DFT results

Task: estimate the RPBE//rev-vdW-DF2 result for the bond scission of adsorbed SiH2Cl that gives SiH2* and Cl* on molybdenum (111) (remark: no saddle was found on the path).
Answer: barrier along the proposed path, relative to the adsorbed reactant 0.00 eV

Q: What does r2SCAN+rVV10 give for Gd-doped polar orthorhombic HfO2 (Pca2₁) with Gd on 6.25% of cation sites and charge-compensating vacancies on 1.56% of O sites ((001) film, -3% biaxial strain, Hf30Gd2O63 SQS cell, single domain, axis 1 = long axis, axis 3 ∥ P (fluorite reference))?
A: The unrelaxed-ion elastic constant C33 is 470 GPa.

Q: What does DFT-r2SCAN give for interstitial Al in AuAl (P21/m) (cell with β = 92°) (remark: not checked against measurements; a lower path may exist)?
A: The migration volume across (100) is 4.3 Å^3, the attempt frequency ν* from harmonic transition-state theory (Vineyard), across (100) is 6.1 THz and the magnitude of the imaginary frequency at the saddle point across (100) is 2.2 THz.

Task: estimate the r2SCAN + T-matrix and Boltzmann transport result for an Al-on-In substitution (Al(In)) in zinc-blende indium phosphide (F-43m) (with 1 × 10²⁰ cm⁻³ of charge-neutral defects) (remark: this method missed its lab check).
Answer: loss of lattice thermal conductivity (LTC) at 300 K 48 % and defect contribution to the thermal resistivity at 300 K 14 m K/kW